Calculated properties

Task: estimate the SCAN result for a neutral vacant Mg site in magnesium rhodium silicide MgRh₂Si [#225] (32-atom host supercell).
Answer: electronic density of states near the Fermi level (within about 0.4 eV) 0.213 states/eV per atom

Q: What does DFT (r2SCAN) give for neutral antisite vanadium on the Al sublattice in Zr₂V₃Al intermetallic [#166] (24-atom supercell, referenced to the pure elements)?
A: The defect formation energy is 0.65 eV.